{"compound": "HF* → F* + H* elementary step on the (110) facet of ZrAl₃ in the D0₂₃ structure (Al termination)", "method": "optB88-vdW//rev-vdW-DF2", "remark": "not checked against measurements", "reaction energy for separately adsorbed reactants and products [eV]": -1.97}
{"compound": "CHCCHCHCCH₂C* + O* → CCH₂CCHCHCC* + OH* step on the (100) surface of Ir", "method": "RPBE//rev-vdW-DF2", "remark": "not checked against measurements", "reaction energy for separately adsorbed reactants and products [eV]": 0.26}